Calculated properties

[r2SCAN + SOC] Hf2Al3 (Fdd2), r2SCAN structure, axes c < a < b: product of bulk resistivity and electron mean free path for current along a, with constant mean free path = 20.9 ×10⁻¹⁶ Ω m², ρλ along the b axis at constant λ = 25.8 ×10⁻¹⁶ Ω m², resistivity–mean free path product for transport along c, constant-λ approximation = 13.7 ×10⁻¹⁶ Ω m², ρλ product (constant mean free path, from the direction-averaged conductivity) = 18.8 ×10⁻¹⁶ Ω m²
[LAK] Nb4CuSi (P4/mcc), r2SCAN structure: product of bulk resistivity and electron mean free path for current along a, with constant mean free path = 18.7 ×10⁻¹⁶ Ω m², resistivity–mean free path product for transport along c, constant-λ approximation = 9.02 ×10⁻¹⁶ Ω m², ρλ product (constant mean free path, from the direction-averaged conductivity) = 13.8 ×10⁻¹⁶ Ω m²
[TASK] PtIn2 (Fm-3m) (remark: not checked against measurements): product of bulk resistivity and electron mean free path, ρ₀λ, for constant mean free path = 9.56 ×10⁻¹⁶ Ω m²
[r2SCAN + SOC] cubic AgTe₃ (Im3̄m), cell and coordinates from the r²SCAN meta-GGA (remark: without dispersion, so weakly bound layers or chains may lie too far apart; the lattice has imaginary phonons at 295 K in one or more functionals): product of bulk resistivity and electron mean free path, ρ₀λ, for constant mean free path = 14.9 ×10⁻¹⁶ Ω m²